DFT results

crystal & space group & measured & theory & result \\
\hline
barium yttrium oxide & Pnma & - & HSE06 hybrid DFT & calculated direct gap E$_{g}$^dir 4.86 eV; calculated band gap in the presence of spin-orbit coupling 4.85 eV; crystal density 5.81 g/cm^3; E$_{compound}$ − E$_{competing}$ phases -19 meV atom⁻¹ \\
ordered Mg$_{0.4}$Hg$_{0.2}$Zn$_{0.4}$Se & I$\bar{4}$m2 & - & r2SCAN meta-GGA & calculated direct gap E$_{g}$^dir 1.41 eV \\
La$_{3}$AgGeS$_{7}$ & P6$_{3}$ & band gap 2.5 eV (hexagonal) & HSE06 hybrid DFT & calculated direct gap E$_{g}$^dir 3.01 eV; calculated band gap in the presence of spin-orbit coupling 2.79 eV \\
strontium scandate & Cmcm & - & HSE06 hybrid DFT & calculated direct gap E$_{g}$^dir 4.58 eV \\